{"formula": "rock salt titanium mononitride(110) surface", "sg": "Fm-3m", "case": "6.0 Å thin film", "xc": "rVV10", "remark": "doubtful: it includes the strain energy of another functional's geometry", "E_surf [J/m2]": 2.99}
{"formula": "ordered Sn0.5Ge0.5Te(010) surface", "sg": "Cm", "case": "6.4 Å thin film", "xc": "DFT-PBEsol", "E_surf [J/m2]": 0.43}
{"formula": "Co2 Ge2 La1(101) surface", "sg": "I4/mmm", "case": "11.4 Å thin film", "xc": "DFT-PBE", "E_surf [J/m2]": 1.38}
{"formula": "hcp nickel(0001) surface", "sg": "P6_3/mmc", "case": "10.2 Å thin film", "xc": "DFT (LDA)", "E_surf [J/m2]": 2.40, "experimental value": "Ni (Fm-3m): mean surface energy = 1.81 J/m² (at the melting point)"}
{"formula": "Ga1 In2 Sb3(11-20) surface", "sg": "P3m1", "case": "9.0 Å thin film", "xc": "PET-OMat-S (machine-learned potential)", "E_surf [J/m2]": 0.35}
{"formula": "wurtzite zinc(II) oxide(10-10) surface", "sg": "P6_3mc", "case": "8.4 Å thin film", "xc": "PBE+D3(BJ)", "remark": "doubtful: it includes the strain energy of another functional's geometry", "E_surf [J/m2]": 1.18}
{"formula": "alpha-cristobalite germanium oxide(001) surface", "sg": "P4_12_12", "case": "7.2 Å thin film", "xc": "rSCAN", "remark": "doubtful: it includes the strain energy of another functional's geometry", "E_surf [J/m2]": 1.70}
{"formula": "Ag1 Al1 Co1(100) surface", "sg": "I4mm", "case": "7.3 Å thin film", "xc": "MACE-MPA-0 (machine-learned potential)", "E_surf [J/m2]": 1.59}
{"formula": "Mo3 Sn1(0001) surface", "sg": "P6_3/mmc", "case": "9.3 Å thin film", "xc": "DFT-PBE", "remark": "doubtful: it includes the strain energy of another functional's geometry", "E_surf [J/m2]": 1.30}
{"formula": "high-temperature lanthanum orthoborate(010) surface", "case": "5.1 Å thin film", "xc": "DFT-PBE", "E_surf [J/m2]": 0.93}
{"formula": "Al1 Ga2 N3(100) surface", "sg": "Imm2", "case": "4.7 Å thin film", "xc": "DFT-r2SCAN", "E_surf [J/m2]": 2.28}
{"formula": "Pb1 Sn1 Te3(11-20) surface", "sg": "R3m", "case": "4.3 Å thin film", "xc": "DFT-PBE", "E_surf [J/m2]": 0.17}
{"formula": "Tl", "sg": "Im-3m", "case": "(111) surface, 12.6 Å film", "xc": "DFT-PBEsol", "remark": "doubtful: it includes the strain energy of another functional's geometry", "E_surf [J/m2]": 0.38, "experimental value": "Tl (phase not stated): mean surface energy = 0.56 J/m² (553 K)"}
{"formula": "MgGeN2 (magnesium germanium nitride)", "sg": "P3m1", "case": "(11-20) face, 8.0 Å thin film", "xc": "PBE+D3", "remark": "doubtful: it includes the strain energy of another functional's geometry", "E_surf [J/m2]": 1.42}
{"formula": "ZrN (zirconium mononitride)", "sg": "P6_3/mmc", "case": "(10-10) face, 5.5 Å thin film", "xc": "DFT-PBE", "remark": "doubtful: it includes the strain energy of another functional's geometry", "E_surf [J/m2]": 2.13}
{"formula": "B1 C1 V1(11-20) surface", "sg": "P-6m2", "case": "6.9 Å thin film", "xc": "DFT-PBE", "remark": "doubtful: it includes the strain energy of another functional's geometry", "E_surf [J/m2]": 1.52}
{"formula": "orthorhombic zinc germanium dinitride(010) surface", "case": "6.5 Å thin film", "xc": "DFT-PBEsol", "remark": "doubtful: it includes the strain energy of another functional's geometry", "E_surf [J/m2]": 1.74}
{"formula": "Ga1 Ni3 Zn2(110) surface", "sg": "P4/mmm", "case": "5.9 Å thin film", "xc": "DFT-r2SCAN", "remark": "doubtful: it includes the strain energy of another functional's geometry", "E_surf [J/m2]": 1.65}
{"formula": "Mo2 Nb1 W1(010) surface", "sg": "Cmmm", "case": "6.7 Å thin film", "xc": "DFT-PBEsol", "E_surf [J/m2]": 3.19}
{"formula": "rhombohedral silver antimony ditelluride(11-20) surface", "case": "8.6 Å thin film", "xc": "DFT-PBEsol", "E_surf [J/m2]": 0.43}
{"formula": "NiSbS", "sg": "P213", "case": "(001) surface, 6.0 Å film", "xc": "DFT-r2SCAN", "remark": "doubtful: it includes the strain energy of another functional's geometry", "E_surf [J/m2]": 0.55}
{"formula": "Ag3Al", "sg": "Pmmn", "case": "(100) surface, 6.9 Å film", "xc": "EAM (force field)", "E_surf [J/m2]": 0.94}
{"formula": "Al2 Ga1 P3(11-20) surface", "sg": "P3m1", "case": "7.7 Å thin film", "xc": "PET-OMat-S (machine-learned potential)", "E_surf [J/m2]": 0.84}
{"formula": "Cl2 Cu1 Li1(11-20) surface", "sg": "P3m1", "case": "3.9 Å thin film", "xc": "PBE+D3", "remark": "doubtful: it includes the strain energy of another functional's geometry", "E_surf [J/m2]": 0.27}